First-principles data

crystal & space group & system & method & result & expt. \\
\hline
Cl2Hg & R-3m, #166 & in the unit cell of CdCl2 & optB88-vdW & Voigt–Reuss–Hill shear modulus 10.20 GPa; Young's modulus E in the Hill approximation 27.54 GPa; second-order elastic constant C11 56.51 GPa; second-order elastic constant C12 29.11 GPa; second-order elastic constant C13 19.69 GPa & - \\
Ti2TaRu3 & Cmmm & - & PET-MAD-S 1.6 (machine-learned potential) & Voigt–Reuss–Hill shear modulus 91.59 GPa; Young's modulus E in the Hill approximation 231.7 GPa; Poisson's ratio from the Hill-averaged bulk and shear moduli 0.265; longitudinal sound speed in the polycrystalline material 5.182 km/s; shear sound speed (polycrystalline) 2.930 km/s; θ_D^el 393.0 K & - \\
CaPb2SrTe4 & Imma, #74 & Imma ordering, 62% unlike pairs & PET-OMat-S (machine-learned potential) & Voigt–Reuss–Hill shear modulus 20.37 GPa; Young's modulus E in the Hill approximation 51.43 GPa; highest Γ-point phonon frequency of the simulation cell 156.0 cm^-1; total-energy difference E − E(ordered P2/m) -9.100 meV/atom; Poisson's ratio from the Hill-averaged bulk and shear moduli 0.263; longitudinal sound speed in the polycrystalline material 3.209 km/s & - \\
FeNb8 & Fmmm, #69 & - & MACE-MPA-0 (machine-learned potential) & Voigt–Reuss–Hill shear modulus 31.01 GPa; Young's modulus E in the Hill approximation 87.99 GPa; Poisson's ratio from the Hill-averaged bulk and shear moduli 0.419; longitudinal sound speed in the polycrystalline material 5.130 km/s; shear sound speed (polycrystalline) 1.917 km/s; θ_D^el 249.6 K & - \\
Bi6S2Se4Te3 & C2/m, #12 & - & PET-MAD-S 1.6+D3(BJ) (machine-learned potential) & Voigt–Reuss–Hill shear modulus 17.96 GPa; Young's modulus E in the Hill approximation 45.80 GPa; total-energy difference E − E(ordered Cm) 0.337 meV/atom; Poisson's ratio from the Hill-averaged bulk and shear moduli 0.275 & - \\
Li2S2SiTe2Zn & C2, #5 & - & PBEsol & Voigt–Reuss–Hill shear modulus 16.09 GPa; Young's modulus E in the Hill approximation 42.52 GPa; Poisson's ratio from the Hill-averaged bulk and shear moduli 0.321; longitudinal sound speed in the polycrystalline material 3.975 km/s; shear sound speed (polycrystalline) 2.042 km/s & - \\
Br2Ge & P-3m1, #164 & - & LDA & Voigt–Reuss–Hill shear modulus 11.46 GPa; Young's modulus E in the Hill approximation 29.32 GPa; second-order elastic constant C11 51.21 GPa; second-order elastic constant C12 15.73 GPa; second-order elastic constant C13 12.38 GPa & - \\
BiCaNPb2 & P4/mmm, #123 & - & PET-OMat-S (machine-learned potential) & Voigt–Reuss–Hill shear modulus 18.38 GPa; Young's modulus E in the Hill approximation 49.31 GPa; second-order elastic constant C11 70.14 GPa; second-order elastic constant C12 40.15 GPa; second-order elastic constant C13 37.17 GPa; second-order elastic constant C33 101.0 GPa & - \\
CsKNaP & P-3m1, #164 & - & SevenNet-l3i5 (machine-learned potential) & Voigt–Reuss–Hill shear modulus 9.92 GPa; Young's modulus E in the Hill approximation 24.94 GPa; second-order elastic constant C11 29.52 GPa; second-order elastic constant C12 11.19 GPa; second-order elastic constant C13 9.58 GPa; second-order elastic constant C33 33.95 GPa & - \\
Al3Co2Cu & I4/mmm, #139 & - & PET-OMat-S (machine-learned potential) & Voigt–Reuss–Hill shear modulus 73.50 GPa; Young's modulus E in the Hill approximation 189.9 GPa; second-order elastic constant C11 281.4 GPa; second-order elastic constant C12 51.86 GPa; second-order elastic constant C13 125.0 GPa; second-order elastic constant C33 200.6 GPa & - \\
Ti5Ga2 & C2/m & - & PET-OMat-S (machine-learned potential) & Voigt–Reuss–Hill shear modulus 57.22 GPa; Young's modulus E in the Hill approximation 146.7 GPa; Poisson's ratio from the Hill-averaged bulk and shear moduli 0.282; longitudinal sound speed in the polycrystalline material 5.862 km/s; shear sound speed (polycrystalline) 3.232 km/s; θ_D^el 422.0 K & - \\
AuBa4Co & C2/m, #12 & in the unit cell of Ba4PtAu & MACE-MPA-0 (machine-learned potential) & Voigt–Reuss–Hill shear modulus 5.14 GPa; Young's modulus E in the Hill approximation 12.85 GPa; Poisson's ratio from the Hill-averaged bulk and shear moduli 0.250; longitudinal sound speed in the polycrystalline material 1.848 km/s; shear sound speed (polycrystalline) 1.067 km/s; θ_D^el 96.12 K & - \\
Al3CoRh2 & P4/mmm, #123 & - & MACE-MPA-0 (machine-learned potential) & Voigt–Reuss–Hill shear modulus 108.2 GPa; Young's modulus E in the Hill approximation 275.2 GPa; second-order elastic constant C11 328.6 GPa; second-order elastic constant C12 132.7 GPa; second-order elastic constant C13 143.2 GPa; second-order elastic constant C33 317.3 GPa & - \\
MoPt4V & Pmmm, #47 & - & MACE-MPA-0 (machine-learned potential) & Voigt–Reuss–Hill shear modulus 123.2 GPa; Young's modulus E in the Hill approximation 321.2 GPa; Poisson's ratio from the Hill-averaged bulk and shear moduli 0.304; longitudinal sound speed in the polycrystalline material 5.067 km/s; shear sound speed (polycrystalline) 2.689 km/s; θ_D^el 362.2 K & - \\
Mn3Pt2PdNi6 & Pmm2 & - & SevenNet-l3i5 (machine-learned potential) & Voigt–Reuss–Hill shear modulus 72.72 GPa; Young's modulus E in the Hill approximation 191.5 GPa; Poisson's ratio from the Hill-averaged bulk and shear moduli 0.316; longitudinal sound speed in the polycrystalline material 4.938 km/s; shear sound speed (polycrystalline) 2.559 km/s; θ_D^el 366.2 K & - \\
Cu8GaGe2 & Immm & - & PET-OMat-S (machine-learned potential) & Voigt–Reuss–Hill shear modulus 34.15 GPa; Young's modulus E in the Hill approximation 93.18 GPa; Poisson's ratio from the Hill-averaged bulk and shear moduli 0.364; longitudinal sound speed in the polycrystalline material 4.405 km/s; shear sound speed (polycrystalline) 2.035 km/s; θ_D^el 288.5 K & - \\
AsInK & C2/m, #12 & - & MACE-MPA-0 (machine-learned potential) & Voigt–Reuss–Hill shear modulus 8.11 GPa; Young's modulus E in the Hill approximation 21.91 GPa; Poisson's ratio from the Hill-averaged bulk and shear moduli 0.351; longitudinal sound speed in the polycrystalline material 2.990 km/s; shear sound speed (polycrystalline) 1.435 km/s; θ_D^el 151.1 K & - \\
InLaSe4TlY & P2/m, #10 & - & PET-MAD-S 1.6 (machine-learned potential) & Voigt–Reuss–Hill shear modulus 22.06 GPa; Young's modulus E in the Hill approximation 55.69 GPa; Poisson's ratio from the Hill-averaged bulk and shear moduli 0.262; longitudinal sound speed in the polycrystalline material 3.413 km/s; shear sound speed (polycrystalline) 1.938 km/s; θ_D^el 205.3 K & - \\
In6Nb3Rh4Sc3 & Amm2, #38 & - & MACE-MPA-0 (machine-learned potential) & Voigt–Reuss–Hill shear modulus 43.18 GPa; Young's modulus E in the Hill approximation 114.6 GPa; Poisson's ratio from the Hill-averaged bulk and shear moduli 0.327; longitudinal sound speed in the polycrystalline material 4.503 km/s; shear sound speed (polycrystalline) 2.282 km/s; θ_D^el 285.6 K & - \\
Ag3Ta5 & Cmm2, #35 & - & PET-MAD-S 1.6 (machine-learned potential) & Voigt–Reuss–Hill shear modulus 38.68 GPa; Young's modulus E in the Hill approximation 106.4 GPa; Poisson's ratio from the Hill-averaged bulk and shear moduli 0.376; longitudinal sound speed in the polycrystalline material 3.677 km/s; shear sound speed (polycrystalline) 1.639 km/s; θ_D^el 211.2 K & - \\
HfSiGe2O8 & C2/m & - & MACE-MPA-0 (machine-learned potential) & Voigt–Reuss–Hill shear modulus 126.6 GPa; Young's modulus E in the Hill approximation 317.8 GPa; Poisson's ratio from the Hill-averaged bulk and shear moduli 0.255; longitudinal sound speed in the polycrystalline material 7.574 km/s; shear sound speed (polycrystalline) 4.341 km/s; θ_D^el 669.0 K & - \\
AuGa4InSe8 & P-42m, #111 & - & PET-OMAD-S (machine-learned potential) & Voigt–Reuss–Hill shear modulus 20.88 GPa; Young's modulus E in the Hill approximation 52.95 GPa; second-order elastic constant C11 61.56 GPa; second-order elastic constant C12 41.01 GPa; second-order elastic constant C13 24.60 GPa; second-order elastic constant C33 47.93 GPa & - \\
beta-cristobalite O2Si & I-42d, #122 & - & PBEsol & Voigt–Reuss–Hill shear modulus 28.37 GPa; Young's modulus E in the Hill approximation 59.23 GPa; second-order elastic constant C11 81.98 GPa; second-order elastic constant C12 -41.78 GPa; second-order elastic constant C13 13.00 GPa & O2Si (amorphous): Young's modulus 73 GPa (bulk); O2Si (amorphous, fused quartz): shear modulus 31 GPa (293 K) \\
Br6LaNaPb & P3, #143 & - & MACE-MPA-0 (machine-learned potential) & Voigt–Reuss–Hill shear modulus 12.71 GPa; Young's modulus E in the Hill approximation 33.20 GPa; second-order elastic constant C11 41.26 GPa; second-order elastic constant C12 17.96 GPa; second-order elastic constant C13 24.25 GPa; second-order elastic constant C33 42.96 GPa & - \\